Simulation summary

With DFT-r2SCAN, we obtain for Si substituting for Pd (site 1 of 2) in D022 NbPd3 (space group I4/mmm) (6.67% Si-doped) a density of states within about 0.4 eV of the Fermi level of 0.536 states/eV per atom.

With BEEF-vdW, we obtain for Nb substituting for Ge in orthorhombic magnesium orthogermanate (space group Imma) (sublattice concentration 1/4) a net spin moment of the cell of 0.925 μB and a largest spin moment on one atom of 0.678 μB.

With DFT-HSE06, we obtain for Mo substituting for W in triclinic Sc2W2C3 (space group P-1) (sublattice concentration 1/10) a density of states within about 0.4 eV of the Fermi level of 0.254 states/eV per atom.

Calculations on Hf substituting for Zr in orthorhombic ZrTa3C4 (space group Pmmm) (sublattice concentration 1/4) with DFT-r2SCAN yield a substitution energy of -0.2 eV.